Calculated properties

| Crystal | Space group | Theory | Reflectance at a wavelength of 58.4 nm from time-dependent density functional theory [%] | Reflectance at a wavelength of 30.4 nm from time-dependent density functional theory [%] | Absorption length at 58.4 nm (TDDFT) [nm] | Absorption length at 30.4 nm (TDDFT) [nm] |
|---|---|---|---|---|---|---|
| Cu2InBS4 | I-42m, #121 | r2SCAN | 9.9 | 0.29 | 13.0 | 40.7 |
| LiAlSi | F-43m | LDA | 2.4 | 0.08 | 139.2 | 396.3 |
| KNb4O5F | P4/mmm | r2SCAN | 8.2 | 3.31 | 8.3 | 7.5 |
| yttrium aluminum silicide (YAl2Si2) | P-3m1, #164 | LDA | 1.7 | 0.63 | 159.9 | 43.5 |
| strontium ruthenium oxide (Sr3RuO6) | P21/c, #14 | LDA | 6.1 | 1.69 | 8.9 | 17.7 |
| zinc-blende BP | F-43m | LDA | 26.2 | 0.62 | 11.6 | 84.7 |